Computed values

With r2SCAN+D4, we obtain for SiCO4 (space group P2_1) a theoretical minimum direct band gap of 7.362 eV.
Calculations on PtPdIn2 (space group C2/m) with PET-OMAD-S (machine-learned potential) yield a formation energy per atom of -0.34 eV per atom.
Calculations on In2CO3 (space group P63/mcm) with MACE-MPA-0 (machine-learned potential) yield a formation energy per atom of -1.10 eV per atom.
Calculations on Sr2HfTiO6 (space group I4/m) with MACE-MPA-0+D3(BJ) (machine-learned potential) yield a lowest Γ-point phonon frequency excluding acoustic modes (imaginary reported as negative) of -37.18 cm-1.
With DFT (PBEsol), we obtain for Pb3Zn3S5Se (space group P3m1) a ρ_calc of 5.684 g cm⁻³, a nearest-neighbor distance averaged over all atoms of 2.487 Å, a unit-cell parameter a of 3.891 Å, a lattice parameter c of 23.55 Å and an average nearest-neighbor distance at the 4-coordinate Pb site of 2.856 Å.
Calculations on zircon-type calcium chromate (+1.5% isotropic strain within the (001) plane) with DFT (PBE) (remark: without LO-TO splitting) yield a top zone-centre optical mode of 908 cm-1.
Calculations on R8 silicon (space group R-3) (-2% isotropic strain within the (0001) plane) with DFT (PBEsol) (remark: without LO-TO splitting) yield a top zone-centre optical mode of 511 cm-1. In experiments on unstrained Si (Fd-3m), the highest zone-centre phonon is 520 cm⁻¹ (Raman scattering).
With r2SCAN meta-GGA, we obtain for FeCo2Pt3Ni2 (space group P4mm) a net spin moment of 1.18 Bohr magnetons per atom.
Calculations on Ga4AlN5 (space group I-4m2) with GFN1-xTB (tight binding) yield a cell volume per atom of 12.8 A^3/atom.
Calculations on CuCdInO3 (space group P3m1) (at 5 GPa) with DFT (PBEsol) yield a N(E) within ~0.2 eV of E_F of 0.302 states/eV per atom.
With rigid-ion Morse (force field), we obtain for Mg4MnO5 (space group R-3m) a lowest Γ-point phonon frequency excluding acoustic modes (imaginary reported as negative) of 116.7 cm-1.
Calculations on Sb2AlAs3 (space group I-4m2) (using the In2AlAs3 cell parameters) with r2SCAN meta-GGA yield a N(E) within ~0.2 eV of E_F of 0.388 states/eV per atom.
With DFT (PBE), we obtain for O3-sodium cobalt oxide (space group R-3m) a cell volume per atom of 9.8 A^3/atom.
With DFT (PBEsol), we obtain for InZnSiN3 (space group Cc) (+2.4% equibiaxial strain in (001), other strain components zero) a conduction-band effective mass of 0.21 m₀.
With DFT (PBEsol), we obtain for CdSnSb2 (space group R3m) a cell volume per atom of 34.3 A^3/atom.
With PBE+D3(BJ), we obtain for InGaSe2 (space group P-3m1) a cell volume per atom of 26.9 A^3/atom.
With PBE+D3(BJ), we obtain for 3R β-indium(III) selenide a ρ_calc of 6.220 g cm⁻³, a nearest-neighbor distance averaged over all atoms of 2.721 Å, a unit-cell parameter a of 3.978 Å, a lattice parameter c of 27.26 Å and an average nearest-neighbor distance at the 6-coordinate In site of 2.806 Å. Experiment gives In2Se3 (R-3m) a = 4.025, c = 28.762 Å (α (rhombohedral, R)). Experiment gives In2Se3 (P63/mmc) a density of 5.67 g/cm³.
Calculations on InGaPSb (space group R3m) with DFT (PBE) yield a cell volume per atom of 28.4 A^3/atom.
Calculations on FeMoPBi (space group P3m1) with DFT (PBE) yield a net spin moment of 0.32 Bohr magnetons per atom.
Calculations on 2H-CuGaO2 (space group P63/mmc) (+1% biaxial strain in the (11-20) plane) with DFT-LDA yield a unit-cell parameter a of 2.959 Å, a lattice parameter c of 11.43 Å, a ρ_calc of 6.390 g cm⁻³, a nearest-neighbor distance averaged over all atoms of 1.874 Å, a minimum first-shell coordination distance d_min of Ga of 1.976 Å and a longest Ga bond length in the first coordination shell of 1.994 Å. In experiments on unstrained CuGaO2 (R-3m), the density is 6.034 g/cm³ (X-ray).
With DFT (PBE), we obtain for Fe9Ga2Ge (space group I4/mmm) a cell volume per atom of 12.0 A^3/atom.
With DFT (PBE), we obtain for Li2TaNbO6 (space group R-3) a theoretical band gap of 2.88 eV.
With DFT (PBEsol), we obtain for RuNi2Si6 (space group I4/mmm) (at 4.5 GPa) a unit-cell parameter a of 3.797 Å, a lattice parameter c of 16.52 Å, a ρ_calc of 5.397 g cm⁻³, a nearest-neighbor distance averaged over all atoms of 2.327 Å and an average nearest-neighbor distance at the 8-coordinate Ru site of 2.403 Å.
With PET-OMat-S (machine-learned potential), we obtain for Ti3Nb2WN6 (space group Cmmm) a lowest Γ-point phonon frequency excluding acoustic modes (imaginary reported as negative) of -212.1 cm-1.